Calculated properties

Formula	Symmetry	Case	Functional	Result
orthorhombic CaVO3	Pnma	double counting: following, bands: pbesol, kelvin: 600	PBEsol+DMFT at 600 K	magnetic ions' share of the states at the poorer edge of the gap by DMFT, taken as 0 if there is no gap or a wide band sets it 0.00 %
ScZr2O3	P-62m	-	r²SCAN	theoretical band gap 0.00 eV
BiSnCl5	P21	-	r2SCAN+rVV10	volume 28.0 Å³/atom
CrRh3O6	P21/c	-	HSE	theoretical band gap 2.66 eV